Simulation summary

binary-encounter-Bethe (BEB) theory on Hartree-Fock orbitals with an ωB97M-V threshold predicts that gaseous ZrHCl2 (name: dichlorohydridozirconium) (remark: not checked against measurements; Hartree-Fock's electronic state may differ from DFT's) has an electron-impact ionization rate coefficient (Maxwellian electrons, kT = 2 eV) of 3.7e-16 m³/s, an electron-impact ionization rate coefficient (Maxwellian electrons, kT = 3 eV) of 2.7e-15 m³/s, an electron-impact ionization rate coefficient (Maxwellian electrons, kT = 5 eV) of 1.7e-14 m³/s and an electron-impact ionization rate coefficient (Maxwellian electrons, kT = 10 eV) of 8.3e-14 m³/s.

transition-state theory on HSE06-D3(BJ)//r2SCAN+rVV10 gives the reaction N-H* + Hf(MeCp)2Me(OMe) → N-Hf(MeCp)2(OMe)* + CH4 (Hf(MeCp)2Me(OMe) = methoxo(methyl)bis(methylcyclopentadienyl)hafnium) at a full inhibitor layer of butanal (bound by butanal → C4H8O*; 0.9 per nm²) on amorphous Si₃N₄ with surface densities of 4.3 NH₂ and 4.3 NH per nm² (1.16 nm² cell, gas at 10 Pa) (remark: not checked against measurements; its edge-sharing tetrahedra may be unusually reactive; one patch of a glass that a learned potential made; the slab has a lower form; with estimated vibrations) a log10 of the net rate per site in s⁻¹, ignoring competing reactions (150 °C) of -2.5, a log10 of the net rate per site in s⁻¹, ignoring competing reactions (250 °C) of -2.8 and a log10 of the net rate per site in s⁻¹, ignoring competing reactions (350 °C) of -3.0.